{"compound": "amorphous Si2N2O with surface coverages of 1.7 nm⁻² for NH2, 3.4 nm⁻² for OH and 3.4 nm⁻² for NH", "system": "reaction O-[C3H9Si]* + HfCl4 → O-HfCl3* + [C3H9Si]Cl at a full inhibitor layer of (dimethylamino)trimethylsilane (bound by SiMe3(NMe2) + H* → SiC3H9* + C2H7N; 2.5 per nm²), less one molecule per cell,, 10 Pa gas pressure, 1.18 nm² cell", "method": "transition-state theory on rev-vdW-DF2//r2SCAN+rVV10", "remark": "not checked against measurements; its edge-sharing tetrahedra may be unusually reactive; one patch of a glass that a learned potential made; the slab has a lower form; with estimated vibrations", "log10 of the net rate per site in s⁻¹, ignoring competing reactions (150 °C)": -11.5, "log10 of the net rate per site in s⁻¹, ignoring competing reactions (250 °C)": -9.6, "log10 of the net rate per site in s⁻¹, ignoring competing reactions (350 °C)": -8.3}
{"compound": "NiAl", "space_group": "Pm-3m", "system": "interstitial O, most stable site without zero-point energy, O next to 2 Al and 2 Ni, O taken from H2O with release of H2", "method": "DFT-r2SCAN", "remark": "not checked against measurements", "solution energy (without zero-point energy) [eV]": 1.94}
{"compound": "SrTiO3-based perovskite alloy with 1 La on the Sr sublattice and 1 Al on the Ti sublattice per 4 formula units", "system": "lowest arrangement found, (001) film clamped to the lattice of SrVO3, space group P2, pseudocubic axes a ≤ b, single domain at 0 K and fixed strain", "method": "DFT (LDA)", "remark": "the same calculation in r2SCAN+rVV10 missed its lab check; for one orientation of the dopants; r2SCAN+rVV10 missed a lab check of how strain shifts anatase's soft mode; omits the quantum motion that keeps real SrTiO3 non-polar", "polarization induced by 1 MV/cm (normal to the film, in the softer sense) [μC/cm²]": 5.22, "energy density stored at 1 MV/cm (normal to the film, in the softer sense) [J/cm³]": 2.58}
{"compound": "aqueous Ga(OH)2(H2O)-NH2 + HF reaction (Ga–N cleavage, GaN cluster model)", "system": "3 extra explicit H2O, [etchant] = 1 M, incoming ligand coordinates to the metal first", "method": "ωB97M-V/C-PCM//B3LYP-D4", "remark": "this method missed its lab check; the change with temperature is unreliable; the metal has fewer neighbors than in many solids, so may react far more easily than its film; the metal may hold too few waters; ωB97M-V's barriers on metals are below measured ones", "log10 of the Eyring rate per bond in s⁻¹ (80 °C, 1 mol/L of etchant)": 6.9}
{"compound": "gas-phase reaction MoH2Cp2 + Si(OH)2(OSiH3)2 → MoH(OSi(OH)(OSiH3)2)Cp2 + H2", "system": "second reactant: a molecular model of a geminal silanol; surface modeled: silica", "method": "transition-state theory with Eckart tunneling on ωB97M-V//ωB97X-D3(BJ)", "remark": "not checked against measurements", "log10 of the rate constant in cm³ molecule⁻¹ s⁻¹ (100 °C, high-pressure limit)": -37.5, "log10 of the rate constant in cm³ molecule⁻¹ s⁻¹ (200 °C, high-pressure limit)": -33.0, "log10 of the rate constant in cm³ molecule⁻¹ s⁻¹ (300 °C, high-pressure limit)": -30.0, "log10 of the rate constant in cm³ molecule⁻¹ s⁻¹ (400 °C, high-pressure limit)": -27.9}
{"compound": "fluorinated bixbyite In2O3(111), with 3.4 F per nm²", "system": "reaction In* + 3 F* + H(Me2amd)(g) → In vacancy + InF2(Me2amd)(g) + HF(g) (Me2amd = N,N'-dimethylacetamidinate) at a top In atom (originally bonded to 3 O and 3 F), 1.78 nm² cell", "method": "RPBE//r2SCAN+rVV10", "remark": "r2SCAN+rVV10 missed its lab check on which materials etch", "overall reaction energy per atom removed [eV]": 3.37}
{"compound": "antiparallel HfSe2 (top)/ZrSe2 (bottom) bilayer during a lateral shift from AbC AcB to AbC BaC stacking", "system": "registry given bottom first, anions in caps, strained to a shared lattice constant a", "method": "HSE06-D3(BJ) on r2SCAN+rVV10 geometries", "remark": "not checked against measurements", "change in the electrostatic potential step (vacuum above minus below) [mV]": -108.3, "switchable 2D polarization (half the magnitude of the change in the vertical dipole per area) [pC/m]": 0.479}
{"compound": "decomposition CH3NCH2* → CH3NCH* + H* over MnP-structured RhSi (011), Si termination, axes b < a < c", "method": "rev-vdW-DF2", "remark": "this method missed its lab check", "activation barrier from the adsorbed reactant [eV]": 0.61, "energy of the transition state relative to the gas-phase reactant [eV]": -0.87}
{"compound": "the gas-phase reaction Cd(NEtMe)2 → CdH(NEtMe) + MeN=CHMe", "method": "ωB97M-V//PBE0-D3(BJ) in PySCF", "remark": "not checked against measurements", "reaction enthalpy at 298 K [kJ/mol]": 44.7}
{"compound": "elementary step SiCl3F* → SiCl2F* + Cl* on the Si-terminated (011) surface of IrSi (axes b < a < c)", "method": "harmonic transition-state theory on RPBE//rev-vdW-DF2", "log10 of the backward rate constant in s⁻¹ (300 °C, per site at unit coverages)": -8.5, "log10 of the reaction probability per collision from the gas (300 °C)": -15.9}
{"compound": "surface-fluorinated (-111)-oriented monoclinic HfO2 (fluorine areal density 18.3 nm⁻²)", "system": "C atom (bonded to 3 H and Si; one of 2 alike) of intact adsorbed SiMe2(NMe2)2, adsorbate coverage of 0.76 per nm²", "method": "HSE06 ΔSCF on r2SCAN+rVV10 geometries", "remark": "not checked against measurements; the surface is metastable, as it has a lower form; a bond of the surface opens", "core-level C 1s binding-energy shift (relative to C bonded to 3 H and Si in gaseous SiMe2(NMe2)2) [eV]": 2.60}
{"compound": "gaseous InMe(O2CH)⁺", "system": "singlet, cation of: (formato)(methyl)indium", "method": "ωB97X-D3(BJ)", "In-C distance (center to ligand) [Å]": 2.089, "In-O distance (center to ligand) [Å]": 2.129, "C-In-O angle [degrees]": 149, "O-In-O angle [degrees]": 62}
{"compound": "hydrogen-terminated silicon (100)-(2×1) with one hydrogen atom at each end of every dimer", "system": "band of the N-C stretch of CH2 bonded to C and N (mixed with the N-C stretch of CH3 bonded to N; skeletal bend at Si bonded to N and three Si; one mode per cell) at the reacting site after the step Si-H* + Hf(NEtMe)4 → Si-NEtMe* + HfH(NEtMe)3, cell area 1.2 nm²", "method": "rev-vdW-DF2", "remark": "the product may have lower forms", "harmonic wavenumber [cm-1]": 1153}
{"compound": "bare RuAl(110)", "system": "surface Ru atom (bonded to H, 6 Al and 4 Ru; level with the adsorbate-free surface's top heavy atom) beside reacted Si(OEt)4 (split into C6H15O3Si (on Al and Ru) and C2H5O (on Al and Ru)), coverage 1.00 per nm²", "method": "RPBE ΔSCF on r2SCAN+rVV10 geometries", "remark": "its lab check passed, but had no case like this; its calibration, in a metal, may not carry over; other products may be lower", "core-level Ru 3d5/2 binding energy (from the Fermi level, calibrated to one measured line) [eV]": 278.48}
{"compound": "monoclinic zirconia", "system": "Zr interstitial, charge +1, spin 1/2, about C1 symmetry, nucleus: Zr with 7 O at 2.06 to 2.33 Å and 1 Zr at 2.57 Å, 2.57 Å from the atom with the most spin", "method": "r2SCAN on HSE06 geometries", "remark": "hardly checked against measurements for such a metal; the orbital term is left out, and may be large; the isotropic part lacks core polarization; in a test radical the isotropic part was over 25% off the all-electron value", "axial ⁹¹Zr hyperfine coupling b (A∥ = a + 2b) [MHz]": 2.20}
{"compound": "amorphous SiO2 with one OH group per six Si atoms (Si36O75H6 model)", "system": "one Kr atom, site of lowest insertion energy in one supercell, nearest atom of the unperturbed glass 3.16 Å from its center, tightest contact Kr–O 3.23 Å, thermal motion neglected", "method": "r2SCAN+rVV10", "remark": "the glass is a bond-switching model", "harmonic wavenumber of the guest with the glass held still (highest mode) [cm-1]": 80, "harmonic wavenumber of the guest with the glass held still (2nd highest mode) [cm-1]": 70, "harmonic wavenumber of the guest with the glass held still (3rd highest mode) [cm-1]": 30}
{"compound": "reaction cyclo[CH2CHCHCHCHCH]* → C6H6* + H* on Si-terminated C54-TiSi2(111)", "method": "rev-vdW-DF2", "C-H distance in the transition state (breaking bond) [Å]": 1.42, "magnitude of the transition state's imaginary frequency (rigid slab) [cm-1]": 926, "net Bader charge on the adsorbate in the transition state [e]": -0.23, "zero-point correction to the forward barrier [eV]": -0.18}
{"compound": "an isolated pair of neutral Pt and Hg atoms", "system": "lowest electronic state found, head-on collision, by centre-of-mass energy", "method": "scalar-relativistic r2SCAN", "remark": "not checked against measurements", "distance of closest approach (at 300 eV) [Å]": 1.042, "distance of closest approach (at 1000 eV) [Å]": 0.792, "distance of closest approach (at 3000 eV) [Å]": 0.597}
{"compound": "aqueous cleavage of the Ga-O bond of Ga(OH)2(H2O)-OZn(OH)(H2O)2 (a cluster model of an oxide of In, Ga, Zn or Sn, such as IGZO or ITO) by oxalic acid", "system": "3 extra explicit H2O, [etchant] = 1 M, incoming ligand coordinates to the metal first", "method": "r2SCAN-D4/SMD//B3LYP-D4", "remark": "this method missed its lab check; the vibrations don't confirm a saddle; includes the metal's uptake of water; the metal may hold too few waters; forms with a further bridge, which can be much lower, were left out", "Gibbs energy of the first transition state relative to the separated reactants (Ga-O forms, 25 °C) [kJ/mol]": -26.0}
{"compound": "MgO", "space_group": "Fm-3m", "system": "B on Mg's site next to interstitial H, charge +2, Cs symmetry", "method": "DFT-r2SCAN", "bond length H-O (at the defect) [Å]": 0.975, "distance H···O (to the nearest acceptor that the defect's H faces) [Å]": 2.305, "mean distance from B to 3 O neighbours (for the defect's B) [Å]": 1.401, "net spin moment [μB]": 0}
{"compound": "layered hexagonal Al0.67Sc0.33N doped with 4.17 cat% Gd, held flat", "system": "zero external stress, random alloy modelled by one Al30Sc16Gd2N48 SQS", "method": "DFT-PBEsol", "remark": "not checked against measurements", "lattice constant a [Å]": 3.462, "lattice constant c [Å]": 4.330}
{"compound": "amorphous In-Ga mixed oxide with a molar In-to-Ga ratio of 1:5", "system": "O atom (neighbours In at 2.06 Å (which has 6 O), In at 2.08 Å (5 O), In at 2.09 Å (5 O); 2.51 Å from the defect) at interstitial H (charge 0; as H on metal; nearest metals Ga at 2.2 Å, Ga at 2.9 Å, In at 3.1 Å, Ga at 3.3 Å and Ga at 3.3 Å)", "method": "DFT-r2SCAN", "remark": "a learned potential made the glass; the structure isn't a minimum in HSE06; this form is never the stable one in HSE06", "net s spin on the atom (in its PAW sphere) [electrons]": 0.003, "net p spin on the atom (in its PAW sphere) [electrons]": 0.026}
{"compound": "gas-phase dissociative electron attachment e⁻ + Htfac → CF3C(OH)CHC(O)CH2⁻ (rearranged) + H", "system": "parent molecule: trifluoroacetylacetone (enol)", "method": "PBE0-D3(BJ)//ωB97X-D3(BJ)", "remark": "not checked against measurements", "thermochemical threshold energy at 0 K [eV]": 1.06}
{"compound": "amorphous In-Zn oxide (In:Zn = 1:1)", "system": "Zn atom (neighbours O at 1.95, 1.96, 2.05 and 2.18 Å; H at 1.83 Å; nearest metal Zn at 2.76 Å; 1.83 Å from the defect) at an O vacancy holding one H (charge -1; as H on metal; the missing O was bonded to 3 In and 1 Zn; nearest metals In at 1.7 Å, In at 2.3 Å, In at 2.5 Å, In at 2.5 Å and Zn at 3.5 Å)", "method": "LAK on r2SCAN geometries", "remark": "such values missed their lab check; a learned potential made the glass; it may ionize in a larger cell; metals trap two of the electrons, and in HSE06 such forms are almost never as stable as charge +1", "quadrupole coupling C_Q of ⁶⁷Zn [MHz]": -11.5, "field-gradient asymmetry η": 0.81}
{"compound": "[SnF2(OH)2]²⁻ dissolved in water", "system": "four-coordinate seesaw, total spin 0", "method": "ωB97M-V/SMD//B3LYP-D4 with no outer waters", "HOMO energy [eV]": -7.802, "LUMO energy (may be a diffuse state) [eV]": 1.152, "continuum solvation energy [kJ/mol]": -893.1, "dipole moment (about the center of mass) [D]": 6.06}
{"compound": "hydroxylated α-cristobalite SiO2(101) (single silanols, 4.9 OH/nm²)", "system": "surface O atom (bonded to Si, and to Si of the adsorbate; 0.1 Å above the adsorbate-free surface's top heavy atom) beside the adsorbed product of the step O-H* + Si2Cl6 → O-Si(SiCl3)Cl2* + HCl (SiCl3 = trichlorosilyl), adsorbate coverage of 0.61 per nm²", "method": "HSE06 ΔSCF on r2SCAN+rVV10 geometries", "remark": "its lab check passed, but had no case like this; the product may have lower forms", "core-level O 1s binding energy (from the vacuum level of the adsorbate-free surface, calibrated to one measured line) [eV]": 538.20, "core-level O 1s binding-energy shift (relative to the substrate's own line) [eV]": 0.25}
{"compound": "a-InGaZnO4 cooled at a rate of 270 × 10¹² K/s", "system": "O atom (neighbours Zn at 2.00 Å (which has 4 O), In at 2.04 Å (5 O), Ga at 2.04 Å (5 O), In at 2.33 Å (5 O); 2.92 Å from the defect) at an O vacancy (charge 0; the missing O was bonded to 2 In and 2 Zn; nearest metals Zn at 1.7 Å, In at 1.9 Å, In at 2.1 Å, Zn at 2.6 Å and Zn at 3.2 Å), spectral broadening 1 eV, measured ZnO peak used as the energy calibration standard", "method": "r2SCAN with a full core hole", "remark": "not checked against measurements; a learned potential made the glass", "peak cross-section of the O K-edge absorption (1st of 4 peaks) [Mb]": 0.60, "peak cross-section of the O K-edge absorption (2nd of 4 peaks) [Mb]": 0.64, "peak cross-section of the O K-edge absorption (3rd of 4 peaks) [Mb]": 0.94, "peak cross-section of the O K-edge absorption (4th of 4 peaks) [Mb]": 0.42}
{"compound": "the reaction Sc(CH3CH(CH2)CH3)Cp2* + H* → ScCp2* + CH3CH(CH3)CH3* on Al/Sc-terminated Al3Sc(111)", "method": "harmonic transition-state theory on optB88-vdW//rev-vdW-DF2", "remark": "the same calculation in rev-vdW-DF2 missed its lab check on barriers; a pose with a barely broken bond is lower", "log10 of the forward rate constant in s⁻¹ (200 °C, per site at unit coverages)": 3.8, "log10 of the forward rate constant in s⁻¹ (300 °C, per site at unit coverages)": 5.5, "log10 of the forward rate constant in s⁻¹ (400 °C, per site at unit coverages)": 6.7}
{"compound": "pair of neutral Na and Kr atoms in vacuum", "system": "spin treatment: unrestricted, state: lowest found", "method": "scalar-relativistic CCSD(T)", "remark": "unlike r2SCAN's", "net number of unpaired spins (0.3 Å apart)": 1}
{"compound": "gas-phase dissociative ionization e⁻ + B(allyl)Me2 → B(allyl)Me⁺ + CH3 + 2 e⁻", "method": "B2GP-PLYP-D3(BJ)//ωB97X-D3(BJ)", "remark": "not checked against measurements", "thermochemical threshold energy at 0 K [eV]": 10.32}
{"compound": "polar Pca2₁ ZrO2 containing Y on 18.8% of cation sites together with compensating O-site vacancies on 4.69% of O sites", "system": "zero external stress, random alloy modelled by one Zr26Y6O61 SQS", "method": "DFT-HSE06", "remark": "not checked against measurements; the polar phase is strongly distorted; a more distorted form of the stress-free polar phase is lower", "Hill bulk modulus [GPa]": 189, "Hill shear modulus [GPa]": 82}
{"compound": "2H-molybdenum disulfide", "system": "Pd dopant on a Mo site", "method": "r2SCAN+rVV10 with HSE06 band edges", "highest stable charge [e]": 1}